Computed values

* Al10Si2O19 (Pm): r²SCAN, Reuss's bound at 300 K r2SCAN Reuss-averaged bulk modulus at 300 K 111.4 GPa [experiment: Al5SiO9.5 (alloy, mullite, Pbam): bulk modulus 169.4 GPa (single crystal, 298 K, derived from single-crystal elastic constants, Brillouin spectroscopy)]
* LaMnAsO6 (P312): r²SCAN, Reuss's bound at 300 K r2SCAN Reuss-averaged bulk modulus at 300 K 158.2 GPa
* Ni3ZnAlGe5 (Immm): r²SCAN, Reuss's bound at 300 K r2SCAN Reuss-averaged bulk modulus at 300 K 112.4 GPa
* BaSrF4 (I41/amd): r²SCAN, Reuss's bound at 300 K r2SCAN Reuss-averaged bulk modulus at 300 K 61.8 GPa
* Ag6Zn2Si (Imm2): r²SCAN, Reuss's bound at 300 K r2SCAN Reuss-averaged bulk modulus at 300 K 90.9 GPa
* LaTaO4 (P2/c): r²SCAN, Reuss's bound at 300 K r2SCAN Reuss-averaged bulk modulus at 300 K 135.5 GPa
* LiBiSe2 (P-3m1): r²SCAN+rVV10, Reuss's bound at 300 K r2SCAN Reuss-averaged bulk modulus at 300 K 36.2 GPa
* CoZn3 (P63/mmc): r²SCAN, Reuss's bound at 300 K r2SCAN Reuss-averaged bulk modulus at 300 K 108.1 GPa
* YThB5 (P21/c): r²SCAN, Reuss's bound at 300 K r2SCAN Reuss-averaged bulk modulus at 300 K 133.9 GPa
* A7 elemental phosphorus (R-3m): r²SCAN+rVV10, Reuss's bound at 300 K r2SCAN Reuss-averaged bulk modulus at 300 K 49.1 GPa [experiment: bulk modulus 46 GPa (rhombohedral, powder, high-pressure phase, extrapolated to zero pressure, diamond anvil XRD)]
* cobalt(IV) oxide (CoO2) (Pbcn): r²SCAN, Reuss's bound at 300 K r2SCAN Reuss-averaged bulk modulus at 300 K 247.0 GPa
* Tm2BeB3C2 (Pmc21): r²SCAN, Reuss's bound at 300 K r2SCAN Reuss-averaged bulk modulus at 300 K 162.8 GPa
* ScNb3O6 (P6322): r²SCAN, Reuss's bound at 300 K r2SCAN Reuss-averaged bulk modulus at 300 K 163.0 GPa
* zincblende cobalt monoselenide: r²SCAN, Reuss's bound at 300 K r2SCAN Reuss-averaged bulk modulus at 300 K 60.0 GPa
* MgP2N4 (R-3): r²SCAN, Reuss's bound at 300 K r2SCAN Reuss-averaged bulk modulus at 300 K 194.7 GPa
* Mn2TiO6 (P42/mnm): r²SCAN, Reuss's bound at 300 K r2SCAN Reuss-averaged bulk modulus at 300 K 234.5 GPa
* CoGa4Al (I4/mcm): r²SCAN, Reuss's bound at 300 K r2SCAN Reuss-averaged bulk modulus at 300 K 93.5 GPa
* Pt2TiO6 (P-31m): r²SCAN, Reuss's bound at 300 K r2SCAN Reuss-averaged bulk modulus at 300 K 215.8 GPa
* vanadium(II) oxide (VO) (Pmmn): r²SCAN, Reuss's bound at 300 K r2SCAN Reuss-averaged bulk modulus at 300 K 177.6 GPa
* PaCoC2 (P4/nmm): r²SCAN, Reuss's bound at 300 K r2SCAN Reuss-averaged bulk modulus at 300 K 247.4 GPa
* monoclinic aluminum orthoniobate (C2/m): r²SCAN, Reuss's bound at 300 K r2SCAN Reuss-averaged bulk modulus at 300 K 187.2 GPa
* rhombohedral Ca3SiO5 (R3m): r²SCAN, Reuss's bound at 300 K r2SCAN Reuss-averaged bulk modulus at 300 K 102.6 GPa
* MgIr2O4 (Fd-3m): r²SCAN, Reuss's bound at 300 K r2SCAN Reuss-averaged bulk modulus at 300 K 178.2 GPa
* Be2GeO4 (Pc): r²SCAN, Reuss's bound at 300 K r2SCAN Reuss-averaged bulk modulus at 300 K 127.6 GPa